DFT results

DFT-r2SCAN gives the (110) surface of Hf5Se4 in I4/m (21.9 Å film) a workfunction of 3.42 eV.
PET-MAD-S 1.6 (machine-learned potential) gives CaMgAgInSe4 in I-4, tetragonal a formation energy of -1.12 eV/atom.
r2SCAN0 gives the Cd_{i}^{0} defect in CdGeTeO6 in P312, trigonal (27 atoms per supercell) (remark: doubtful) a theoretical largest E_g near the Fermi energy of 2.500 eV.
HISS gives the In_{Bi} defect in Ba3BiO in Pm-3m, cubic (on 1 of 8 sublattice sites) (remark: doubtful) a mean density of states in a window of roughly ±0.4 eV centred on E_F of 0.478 states/eV per atom.
rVV10 gives Hf2VSe3Te3 in Cm, monoclinic a formation energy of -0.79 eV/atom.
DFT-PBEsol gives a film, in (11-20) orientation, of TiAuAl (approximately 11 Å thick, with Sn on the outermost Al sites) a theoretical bandgap energy of 0.00 eV.
DFT (LDA) predicts that CaYAgS3 (100) in P21/m, monoclinic (7.3 Å slab) (remark: doubtful: it includes the strain energy of another functional's geometry) has a surface energy σ of 1.06 J/m^2.
DFT-PBEsol gives Ba2SrLu2O5Te in I4/mmm, tetragonal a mixing enthalpy with respect to P4/mmm Sr3Lu2O5Te and P4/mmm Ba3Lu2O5Te of -16.29 meV per atom.
DFT-r2SCAN predicts that the Zr_{Sc} defect (site 3 of 3) in Y2Sc3In2N7 in R3m, rhombohedral (on 1 of 9 sublattice sites) has a length of lattice vector a of 3.311 Å, a lattice parameter c of 56.04 Å, an avg. dopant–NN distance (6 neighbors) of 2.261 Å and a relative change in volume per atom of 0.194 %.
MEAM (force field) predicts that the (11-20) surface of Fe in P6/mmm (9.5 Å film) has a surface energy σ of 2.14 J/m^2. Measurements on Fe (δ, Im-3m) find a mean surface energy of 1.91 J/m² (at melting point, in argon, zero creep).
DFT-PBEsol predicts that the Mo_{V} defect in SrAgVO4 in P21/m, monoclinic (on 1 of 4 sublattice sites) has a substitution energy of 2.52 eV.
AM05 gives Ca2RuNiGe2 in P-4m2, tetragonal a mean density of states in a window of roughly ±0.4 eV centred on E_F of 0.647 states/eV per atom.
DFT-HSE06 predicts that the Cl_{F} defect (site 2 of 5) in Ag3HfF7 in Cm, monoclinic (14.3% Cl substitution) has a theoretical largest E_g near the Fermi energy of 3.952 eV and a theoretical energy gap between occupied and unoccupied states of 3.952 eV.
PET-OMat-S (machine-learned potential) predicts that Hf3IrAl3Si2 in P-62m has a frequency of the lowest Γ-point optical mode (negative values denote imaginary frequencies) of 93.40 cm^-1.
DFT-r2SCAN predicts that the Cl_{S} defect (site 2 of 7) in Ta3WS7Se in Cm, monoclinic (on 1 of 21 sublattice sites) (remark: doubtful: it includes the strain energy of another functional's geometry) has a substitution energy of -0.64 eV.
HISS predicts that KAuCl2 (010) in C2/m, monoclinic (14.8 Å slab) (remark: doubtful: it includes the strain energy of another functional's geometry) has a surface energy σ of 0.10 J/m^2.